DFT results

Task: estimate the r²SCAN result for Sr2LaTaO6 in C2/m (-3% biaxial strain in the (001) plane, other dimensions held).
Answer: theoretical smallest direct gap 4.456 eV

Q: What does GW (G0W0@r2SCAN) give for In₂YRbI₆ in R3, no. 146?
A: The theoretical smallest direct gap is 4.402 eV.

Task: estimate the r²SCAN result for Co₂S₃ in R3̄c, no. 167 (with the lattice vectors of Mn₂S₃) (remark: doubtful: the gap is so narrow that the bands may be crossed or inverted).
Answer: theoretical smallest direct gap 0.435 eV

Task: estimate the HSE06+D3(BJ) result for H₃S₂ in P1, no. 1.
Answer: theoretical smallest direct gap 5.154 eV

Q: What does r2SCAN+D4 give for C₁₈H₄Cl₄As₄S₄ in P1̄, no. 2 (uniaxially strained by -1.5% along [001])?
A: The theoretical smallest direct gap is 0.945 eV.

Task: estimate the HSE result for VCoSrBaO₆ in F4̄3m, no. 216.
Answer: theoretical smallest direct gap 2.635 eV

Q: What does RS-DDH give for CsBe4P3 in P4/mmm?
A: The theoretical smallest direct gap is 1.577 eV.

Task: estimate the GGA-PBEsol result for Hf₂GaRbO₆ in P4/mmm, no. 123.
Answer: theoretical smallest direct gap 1.800 eV

Task: estimate the r2SCAN50 result for C₁₀H₁₀Ru in Pnma, no. 62.
Answer: theoretical smallest direct gap 8.440 eV

Task: estimate the r²SCAN result for Ag₂SrSiS₃Se in P1, no. 1.
Answer: theoretical smallest direct gap 1.403 eV

Task: estimate the M08-SO result for Zn₃Hg₃Se₄Te₂ in P3m1, no. 156.
Answer: theoretical smallest direct gap 1.433 eV

Task: estimate the HSE06+D3(BJ) result for GeBiSe in C2/m, no. 12.
Answer: theoretical smallest direct gap 0.534 eV

Task: estimate the r2SCANh result for 4H-Ge (shear strain of +3% between the [112̄0] and [11̄00] directions).
Answer: theoretical smallest direct gap 0.552 eV and median energy of the optical transitions 3.960 eV

Q: What does DFT-LDA give for Ta₃YO₉ in Pnma, no. 62?
A: The theoretical smallest direct gap is 2.706 eV.

Task: estimate the HSE06+D3(BJ) result for CI3F in Pnma (at 4.5 GPa).
Answer: theoretical smallest direct gap 2.610 eV and hole mass (harmonic mean over directions) 0.728 m_e

Task: estimate the r2SCANh result for PbCdS2 in I-42d.
Answer: theoretical smallest direct gap 2.593 eV

Q: What does HSE06+D3(BJ) give for C₁₁H₁₇NO₃ in P1, no. 1?
A: The theoretical smallest direct gap is 5.651 eV.

Task: estimate the HSE06+D3 result for C₄H₅IN₂O in P1̄, no. 2 ((010)-plane biaxial strain: -4.5%, cell clamped out of plane).
Answer: theoretical smallest direct gap 4.898 eV, energy relative to the unstrained cell 6.470 meV/atom and mean in-plane stress, positive in tension -1.805 GPa

Task: estimate the HSE06@PBE result for Hf₂BiKO₆ in Amm2, no. 38.
Answer: theoretical smallest direct gap 5.393 eV

Task: estimate the HSE result for K4Cd4As2BiSb in I4mm (on the lattice of K4Mg4As2BiSb).
Answer: theoretical smallest direct gap 0.631 eV

Task: estimate the HSE result for Al₅NPAs₃ in Imm2, no. 44 (with the lattice vectors of Ga₅NPAs₃).
Answer: theoretical smallest direct gap 1.632 eV

Q: What does r2SCAN+D3(BJ) give for CO2 in Pbcn (at 4 GPa)?
A: The theoretical smallest direct gap is 7.506 eV.

Task: estimate the GGA-PBEsol result for Pb5SSe4 in Immm.
Answer: theoretical smallest direct gap 0.166 eV

Q: What does GGA-PBEsol give for ZnCdSe4 in P21/c?
A: The theoretical smallest direct gap is 0.866 eV.

Q: What does r²SCAN give for beta-GaN (uniaxial strain ∥ [110]: +1.6%, transverse dimensions constant)?
A: The theoretical smallest direct gap is 1.973 eV.
When unstrained GaN (zincblende, F-43m) is measured, the band gap is 3.3 eV (low temperature).

Q: What does DFT-LDA give for C₄Br₄S₃ in P1̄, no. 2 (biaxially strained by +0.75% in the (010) plane)?
A: The theoretical smallest direct gap is 1.333 eV.

Task: estimate the DSH result for C₂F₆Br₅SeTa in Cmc2₁, no. 36.
Answer: theoretical smallest direct gap 4.791 eV

Q: What does GGA-PBEsol give for TlNa₂PTe₄ in I4̄2m, no. 121 (remark: doubtful: it relaxed to a cell whose proportions differ from the given one's by over 8%)?
A: The theoretical smallest direct gap is 0.689 eV.

Q: What does sX-LDA give for CF₅NS₂ in P1̄, no. 2 (at 3 GPa)?
A: The theoretical smallest direct gap is 4.230 eV.

Q: What does HSE give for BeMg₂S₂Te in Cmc2₁, no. 36?
A: The theoretical smallest direct gap is 3.951 eV.

Q: What does HISS give for ordered Hg₀.₂₅Cd₀.₇₅Se₀.₇₅Te₀.₂₅ in P3m1, no. 156 (with the lattice vectors of HgZn₃Se₃Te)?
A: The theoretical smallest direct gap is 0.947 eV.

Task: estimate the HSE result for C₃H₆MoN₂O₆ in P2₁/m, no. 11.
Answer: theoretical smallest direct gap 4.133 eV and hole mass (harmonic mean over directions) 4.513 m_e